Calculated properties

When Pd on Cd's site in zinc-blende CdTe (F-43m) (net spin 2 μB at charge 0 and 1 μB at charge -1) is calculated with HSE06 hybrid DFT (remark: such values missed their lab check), the lattice relaxation energy in charge state 0, starting from the relaxed structure of charge state -1 is 0.19 eV, the S (q = 0, from the q = -1 geometry) is 23, the 1D effective phonon energy ħΩ, charge 0, 0/-1 CCD is 7 meV, the lattice relaxation energy in charge state -1, starting from the relaxed structure of charge state 0 is 0.20 eV, the S (q = -1, from the q = 0 geometry) is 23 and the 1D effective phonon energy ħΩ, charge -1, 0/-1 CCD is 7 meV.
When Cl on O's site in amorphous InGaZnO4 (mean over sites) is calculated with r2SCAN meta-GGA (remark: a learned potential made the glass; not checked against measurements; a lower hop is often missed; one hop doesn't show how mobile it is), the minimum Ea for a single Cl hop (q = +1) is 1.78 eV.
We ran r2SCAN meta-GGA on Si₃Ge (P-4m2) doped with tin to 1.9×10²⁰ cm⁻³ (0.521% of the silicon sites) (long-range-ordered alloy, q = 0 dopant with periodic images, nearest neighbors 2 Si and 2 Ge, r2SCAN lattice of the undoped host, site point group mm2, no SOC) (remark: not checked against measurements; another form is close in energy, and other methods may prefer it) and found that its energy shift of the top of the valence band on doping, with the cores of the host atoms lined up is 0.008 eV, its Bloch spectral weight of the VB edge is 99 %, its Sn character of the VBM is 1.0 %, its doping-induced conduction band edge shift (aligned at the host cores) is 0.000 eV, its Bloch character retained by the conduction band edge is 100 % and its proportion of the CBM wavefunction residing on Sn is 0.4 %.
When W on an Al site at the Σ7 (321)[1̄11] symmetric tilt grain boundary of CsCl-structured RuAl (solute coverage of one atom per 1.00 nm²) is calculated with RPBE (remark: not checked against measurements), the min E_seg vs. substitutional solute in bulk RuAl (E_seg < 0: segregation favored) is 0.19 eV.
When a Zn atom (bonded to 4 O; 3.91 Å from the defect) at interstitial H (charge -1; as H on metal; nearest metals Zn at 1.6 Å, Zn at 1.7 Å, Zn at 2.0 Å, Zn at 2.7 Å and Zn at 3.4 Å) in Ga-Zn-O in the amorphous phase (Ga:Zn at. ratio 1:2) is calculated with LAK on r2SCAN geometries (remark: such values missed their lab check; a learned potential made the glass; usually not the lowest form at this charge), the ⁶⁷Zn quadrupolar coupling constant C_Q is -18.4 MHz.
We ran transition-state theory on r2SCAN+rVV10 with PBEsol's prefactor on a single Co atom adsorbed on a pseudomorphic Rh bilayer on Ir(111) (remark: not checked against measurements; the program warned about an electronic state; the slab's magnetism may be an artefact; the added element's arrangement is assumed) and found that its single-path hopping rate in the most favorable direction at 25 °C is 3e+09 s⁻¹, its single-path hopping rate in the most favorable direction at 100 °C is 1.2e+10 s⁻¹, its single-path hopping rate in the most favorable direction at 250 °C is 6.2e+10 s⁻¹ and its single-path hopping rate in the most favorable direction at 400 °C is 1.5e+11 s⁻¹.
When the N dopant at the O site of amorphous Ga-Zn-O with cation ratio Ga:Zn = 5:1 (at an O site with original Ga–O bond lengths of 1.84, 1.86 and 2.01 Å) is calculated with HISS (remark: a learned potential made the glass; not checked against measurements, and a related check on crystals missed; one site in one model; may include the glass's own relaxation; includes a lasting rearrangement of the glass), the (+/-) transition level below the conduction band is 2.01 eV and the (+/-) transition level above the valence band is 2.54 eV.
When Cl on O's site in amorphous Ga-Zn oxide (Ga:Zn = 1:5) (at an O site originally bonded to Zn at 1.82 Å, Zn at 2.05 Å, Zn at 2.12 Å, Zn at 2.18 Å) is calculated with DD-PBE0 (remark: a learned potential made the glass; not checked against measurements; one site in one model; includes a lasting rearrangement of the glass), the Fermi level, counted upwards from the conduction band minimum, at which the ion takes two electrons and parts into a neutral O vacancy and a distant ion (charge +1) is 0.01 eV.